Calculated properties

When trigonal La$_{13}$Nd$_{6}$O$_{28}$ (space group No. 164) is calculated with r²SCAN (remark: 4f moments left out), the total magnetic moment per atom is 0.00 μB/atom.
When FrTi3O6 (space group P21/m) is calculated with r²SCAN (remark: the magnetic order is undecided), the total magnetic moment per atom is 0.05 μB/atom.